crystal	system	functional	nearest-neighbor Re-S distance (charge state 0) [angstrom]	distance of the Re atom from the lattice site, charge 0 [angstrom]
zinc-blende CdS	rhenium incorporated on the cadmium sublattice	hybrid DFT (HSE06)	2.48	0.03